DFT results

DFT-r2SCAN run on Al6As4InSb3 in C2/m, #12, at 2 GPa finished: d_max from Al to its first coordination shell = 2.986 Å, relative volume change = -2.553 %
DFT-r2SCAN run on CuAl2Se3I in Cm, at 4 GPa finished: d_max from Al to its first coordination shell = 2.504 Å, relative volume change = -7.515 %